Formula & Case & Method & Remark & Result \\
\hline
near-interface C vacancy at nitrided SiO₂ on the polar faces of 4H-SiC & 3.8 Å into the 4H-SiC from interface 1, the Si face, (0001), of 4H-SiC against nitrided SiO2, at a site bonded to 4 Si & TASK & one site in one model; the same calculation in HSE06 missed its lab check & thermodynamic charge-state transition energy (+2/+1) measured from the valence band top of 4H-SiC 1.17 eV; thermodynamic charge-state transition energy (+1/0) measured from the valence band top of 4H-SiC 1.33 eV; thermodynamic charge-state transition energy (0/-2) measured from the valence band top of 4H-SiC 2.18 eV \\
C dangling bond (backed by three Si) with added OH near the interface of Al2O3 on 4H-SiC(0001) & interface 2 (Al₂O₃ on the carbon face, (0001̄), of 4H-SiC), 1.0 Å into the 4H-SiC & HSE06 hybrid DFT & one site in one model; a metastable level; a lower structure may be missing; includes a wider rearrangement of the stack; involves a charge that breaks a bond of the interface's own; the carrier is trapped on other atoms nearby; its depth differs with its charge; this method missed its lab check & thermodynamic charge-state transition energy (0/-2) measured from the valence band top of 4H-SiC 1.03 eV; thermodynamic charge-state transition energy (-1/-2) measured from the valence band top of 4H-SiC 0.37 eV \\